Q: What does r2SCAN+SOC give for the (110) surface of Sc2PdCu (space group P4/mmm) (4.6 Å film)?
A: The work function is 3.41 eV.

Task: estimate the DFT (r2SCAN) result for the Co2Ga2Ge (10-10) surface (space group P-3m1, No. 164) (t_film = 6.8 Å).
Answer: density of states within about 0.2 eV of the Fermi level 0.756 states/eV per atom

Task: estimate the r2SCAN+rVV10 result for HfFeIn5 (space group Pmmm).
Answer: density of states within about 0.4 eV of the Fermi level 0.470 states/eV per atom and largest spin moment on one atom 2.475 μB

Task: estimate the DFT (PBEsol) result for Sn substituting for Sb (site 2 of 5) in In4Ga4As3Sb5 (space group Pmm2) (1 in 10) (remark: doubtful).
Answer: net spin moment of the cell 0.139 μB and largest spin moment on one atom 0.013 μB

Task: estimate the r2SCAN+SOC result for a two-dimensional crystal of NbTe5 (space group Cmcm, No. 63) (2-layer-thick film).
Answer: density of states within about 0.2 eV of the Fermi level 0.422 states/eV per atom

Task: estimate the HISS result for gallium substituting for titanium in NiAs-type TiSe (substituted fraction x = 1/18).
Answer: density of states within about 0.4 eV of the Fermi level 0.447 states/eV per atom

Task: estimate the DFT (r2SCAN) result for gallium substituting for platinum (site 3 of 4) in TiPt4Pd3Si8 (space group Pm, No. 6) (substituted fraction x = 1/8).
Answer: substitution energy 2.35 eV

Task: estimate the DFT (r2SCAN) result for a neutral Fe-on-Hf antisite (next to 12 Fe, 3 Hf and 1 Zr) in Hf2ZrTaFe8 (space group P3m1) (36-atom cell, from the pure elements).
Answer: formation energy 0.82 eV